| formula | case | method | remark | result |
|---|---|---|---|---|
| non-crystalline Ga-Zn oxide of metal composition Ga:Zn = 5:1 | O atom (of a hydroxyl; neighbours Ga at 2.06 Å (which has 6 O), Zn at 2.07 Å (4 O), Ga at 2.25 Å (5 O); H at 0.971 Å; 0.97 Å from the defect) at interstitial H (charge +1; as a hydroxyl; nearest metals Ga at 2.3 Å, Zn at 2.3 Å, Ga at 2.6 Å, Ga at 2.7 Å and Ga at 2.8 Å), 1 eV broadening, energies calibrated against the measured ZnO peak | r2SCAN with a full core hole | not checked against measurements; a learned potential made the glass; includes a lasting rearrangement of the glass | peak cross-section of the O K-edge absorption (1st of 2 peaks) 1.42 Mb; peak cross-section of the O K-edge absorption (2nd of 2 peaks) 0.96 Mb |
| amorphous 1:4:1 indium-gallium-zinc oxide | O atom (neighbours Ga at 1.82 Å (which has 4 O), Ga at 1.87 Å (5 O), Ga at 2.03 Å (5 O); 2.81 Å from the defect) at an O vacancy (charge 0; the missing O was bonded to 1 In and 2 Ga; nearest metals Ga at 1.8 Å, In at 1.8 Å, Ga at 2.6 Å, Ga at 3.3 Å and Ga at 3.3 Å), 1 eV broadening, energies calibrated against the measured ZnO peak | r2SCAN with a full core hole | not checked against measurements; a learned potential made the glass | peak cross-section of the O K-edge absorption (1st of 3 peaks) 1.03 Mb; peak cross-section of the O K-edge absorption (2nd of 3 peaks) 1.09 Mb; peak cross-section of the O K-edge absorption (3rd of 3 peaks) 0.73 Mb |
| amorphous Ga-Zn oxide (Ga:Zn = 1:5) | O atom (neighbours Ga at 1.83 Å (which has 4 O), Zn at 1.91 Å (4 O), Zn at 1.94 Å (4 O)), defect-free, quenched sample 5, 1 eV broadening, energy scale calibrated to ZnO's measured peak | r2SCAN with half a core hole | not checked against measurements; a learned potential made the glass | peak cross-section of the O K-edge absorption (1st of 3 peaks) 0.77 Mb; peak cross-section of the O K-edge absorption (2nd of 3 peaks) 1.14 Mb; peak cross-section of the O K-edge absorption (3rd of 3 peaks) 0.65 Mb |
| amorphous In-Ga oxide (In:Ga = 3:1) | O atom (neighbours In at 2.14 Å (which has 5 O), In at 2.21 Å (5 O), In at 2.27 Å (5 O), In at 2.31 Å (6 O)), defect-free, quenched sample 6, 1 eV broadening, energy scale calibrated to ZnO's measured peak | r2SCAN with a full core hole | not checked against measurements; a learned potential made the glass | peak cross-section of the O K-edge absorption (1st of 2 peaks) 1.21 Mb; peak cross-section of the O K-edge absorption (2nd of 2 peaks) 0.73 Mb |
| amorphous In-Zn oxide (In:Zn = 1:3) | O atom (neighbours Zn at 1.95 Å (which has 4 O), Zn at 1.97 Å (4 O), Zn at 2.08 Å (5 O), Zn at 2.12 Å (5 O)), defect-free, quenched sample 7, rearranged to a lower form, 1 eV broadening, energy scale calibrated to ZnO's measured peak | LAK with a full core hole on r2SCAN geometries | not checked against measurements; a learned potential made the glass | peak cross-section of the O K-edge absorption (1st of 2 peaks) 0.96 Mb; peak cross-section of the O K-edge absorption (2nd of 2 peaks) 0.63 Mb |
| amorphous In-Zn oxide (In:Zn = 1:5) | O atom (neighbours Zn at 1.95 Å (which has 4 O), Zn at 1.98 Å (4 O), In at 2.13 Å (5 O), In at 2.28 Å (5 O); 2.48 Å from the defect) at an O vacancy (charge 0; the missing O was bonded to 2 In and 2 Zn; nearest metals Zn at 1.7 Å, In at 1.9 Å, In at 2.3 Å, Zn at 2.3 Å and Zn at 2.9 Å), 1 eV broadening, energy scale calibrated to ZnO's measured peak | r2SCAN with half a core hole | not checked against measurements; a learned potential made the glass; it may ionize in a larger cell | peak cross-section of the O K-edge absorption (1st of 3 peaks) 1.05 Mb; peak cross-section of the O K-edge absorption (2nd of 3 peaks) 0.76 Mb; peak cross-section of the O K-edge absorption (3rd of 3 peaks) 0.55 Mb |
| amorphous InGaZnO4 of low density (5.24 g/cm³) | O atom (of a hydroxyl; neighbours Ga at 1.94 Å (which has 4 O), Zn at 2.11 Å (4 O), In at 2.24 Å (6 O); H at 0.974 Å; 0.97 Å from the defect) at interstitial H (charge +1; as a hydroxyl; nearest metals Ga at 2.3 Å, Zn at 2.6 Å, In at 2.6 Å, Zn at 3.1 Å and Zn at 3.4 Å), 1 eV broadening, energy scale calibrated to ZnO's measured peak | r2SCAN with half a core hole | not checked against measurements; a learned potential made the glass | peak cross-section of the O K-edge absorption (1st of 2 peaks) 1.50 Mb; peak cross-section of the O K-edge absorption (2nd of 2 peaks) 0.96 Mb |
| amorphous 1:1:4 indium-gallium-zinc oxide | O atom (neighbours Ga at 1.86 Å (which has 4 O), Zn at 1.92 Å (4 O), In at 2.09 Å (6 O)), no defects, quench #5, broadening = 1 eV, energy calibrated to expt. ZnO peak | LAK with a full core hole on r2SCAN geometries | not checked against measurements; a learned potential made the glass | peak cross-section of the O K-edge absorption (1st of 2 peaks) 0.93 Mb; peak cross-section of the O K-edge absorption (2nd of 2 peaks) 1.16 Mb |
| amorphous 1:2:1 indium-gallium-zinc oxide | mean spectrum of 64 random O atoms, defect-free model, absolute energies fixed by the experimental peak of ZnO, 1 eV broadening applied | r2SCAN with half a core hole | not checked against measurements; a learned potential made the glass | peak cross-section of the O K-edge absorption (the only peak) 0.98 Mb |
| amorphous 2:1:2 indium-gallium-zinc oxide | O atom (neighbours Ga at 1.89 Å (which has 5 O), Zn at 2.07 Å (3 O), Zn at 2.07 Å (4 O), Zn at 2.12 Å (5 O), Zn at 2.32 Å (4 O); 3.16 Å from the defect) at an O vacancy (charge 0; the missing O was bonded to 1 Ga and 3 Zn; nearest metals Zn at 1.2 Å, Ga at 1.9 Å, Zn at 2.3 Å, Zn at 2.6 Å and Zn at 3.6 Å), 1 eV broadening, energies calibrated against the measured ZnO peak | r2SCAN with a full core hole | not checked against measurements; a learned potential made the glass | peak cross-section of the O K-edge absorption (1st of 2 peaks) 1.34 Mb; peak cross-section of the O K-edge absorption (2nd of 2 peaks) 0.76 Mb |
| amorphous In-Ga-Zn oxide (In:Ga:Zn = 1:3:2) | O atom (neighbours Ga at 1.89 Å (which has 5 O), Zn at 1.99 Å (4 O), Zn at 1.99 Å (4 O), Zn at 2.00 Å (4 O)), defect-free, quenched sample 8, 1 eV broadening, energy scale calibrated to ZnO's measured peak | r2SCAN with half a core hole | not checked against measurements; a learned potential made the glass | peak cross-section of the O K-edge absorption (1st of 2 peaks) 1.03 Mb; peak cross-section of the O K-edge absorption (2nd of 2 peaks) 1.53 Mb |
| amorphous In-Ga-Zn oxide (In:Ga:Zn = 5:1:6) | O atom (neighbours Zn at 2.01 Å (which has 5 O), Zn at 2.02 Å (4 O), Zn at 2.12 Å (4 O), In at 2.21 Å (5 O)), defect-free, quenched sample 7, 1 eV broadening, energy scale calibrated to ZnO's measured peak | r2SCAN with half a core hole | not checked against measurements; a learned potential made the glass | peak cross-section of the O K-edge absorption (1st of 2 peaks) 0.96 Mb; peak cross-section of the O K-edge absorption (2nd of 2 peaks) 0.92 Mb |